First-principles data

r²SCAN+rVV10//rev-vdW-DF2 gives the reaction CHNH2* → CHNH* + H* on Al/Sc-terminated Al3Sc(111) (remark: not checked against measurements) a reaction energy (each species adsorbed separately) of -0.23 eV.

rev-vdW-DF2 predicts that the ligand-elimination step MoF* + H* → Mo* + HF* on Mo(111) (remark: this method puts whole depositions too far uphill) has a reaction energy (each species adsorbed separately) of 1.81 eV.

RPBE//r²SCAN+rVV10 predicts that the reaction O-SiCl3* + NH3 → O-SiCl2(NH2)* + HCl (co-reactant's ligand exchange; following O-H* + SiCl4 → O-SiCl3* + HCl; the grafted Si is bonded to one O of the surface) on α-cristobalite SiO2(101) with 4.9 single silanols per nm² (1.63 nm² cell) (remark: not checked against measurements) has a reaction energy (from the separated reactants to the separated products) of 0.12 eV, a reaction energy (from the separated reactants to the separated products, at the best site found) of 0.06 eV, a reaction energy (from the separated reactants to the adsorbed products, before desorption) of -0.01 eV and a desorption energy of the gaseous product of 0.13 eV.

rev-vdW-DF2 predicts that the reaction SiF4* → SiF3* + F* on Si-terminated IrSi(011) (axes b < a < c) (remark: not checked against measurements) has a reaction energy (each species adsorbed separately) of -1.31 eV.

RPBE//rev-vdW-DF2 gives the reaction NH3* + F* → NH2* + HF* on Ir(211) (remark: not checked against measurements) a reaction energy (each species adsorbed separately) of 0.20 eV.

HSE06-D3(BJ)//r²SCAN+rVV10 gives the reaction SiH2(g) → SiH2* (addition to dangling bonds; the Si atom bridges the two sites) at an atom of a step's edge and a top atom bonded to it (bare Si and bare C) on otherwise H-terminated 4H-SiC(000-1) with bilayer steps (2.62 nm² supercell) (remark: not checked against measurements; a structure isn't fully relaxed) a reaction energy (from the separated reactants to the product) of -3.59 eV.

optB88-vdW//rev-vdW-DF2 gives Al(CH<sub>3</sub>)<sub>2</sub>ClF(a) → Al(CH<sub>3</sub>)<sub>2</sub>Cl(a) + F(a) on IrAl(110)-Al/Ir (remark: this method puts whole depositions too far uphill) a reaction energy (each species adsorbed separately) of 0.20 eV.

r²SCAN+rVV10 predicts that the etch step *TiCl + *Cl → TiCl2(g) (the Ti is an adatom, and takes Cl from the terrace) on Ti(0001) with 0.8 Cl/nm² on the terrace (1.19 nm² supercell) (remark: not checked against measurements; r2SCAN+rVV10's magnetism here may be an artefact) has a reaction energy (to the adsorbed products, before desorption) of 0.13 eV and a reaction energy (to the adsorbed product in its lowest form found) of 0.07 eV.

r²SCAN+rVV10 predicts that the ligand transfer F* + BCl3 → Cl* + BFCl2, which hands Cl to a top Al atom (originally bonded to 6 F; already with 1 Cl in place of as many F) on six-coordinate site of α-AlF<sub>3</sub>(01-12) (1.92 nm² supercell) (remark: not checked against measurements; the ligand ends on another atom) has a reaction energy (from the separated reactants to the separated products) of -0.26 eV.

r²SCAN+rVV10//rev-vdW-DF2 predicts that the reaction CH3CCHC* → CH2CCHC* + H* on Co(0001) (remark: not checked against measurements) has a reaction energy (each species adsorbed separately) of 0.05 eV.

rev-vdW-DF2 gives hydrogen transfer from adsorbed BH<sub>2</sub>OCH(CH<sub>2</sub>N(CH<sub>3</sub>)<sub>2</sub>)(CH<sub>3</sub>) to the Cu(111) surface leaving adsorbed BHOCH(CH<sub>2</sub>N(CH<sub>3</sub>)<sub>2</sub>)(CH<sub>3</sub>) (remark: not checked against measurements) a reaction energy (each species adsorbed separately) of 0.01 eV.

r²SCAN+rVV10//rev-vdW-DF2 predicts that RuO<sub>3</sub>(OH)* + H* → RuO<sub>3</sub>* + H<sub>2</sub>O* on Ru(10-11) (remark: this method puts whole depositions too far uphill; a bond is so stretched that an adsorbate may be little more than its pieces) has a reaction energy (each species adsorbed separately) of 0.76 eV.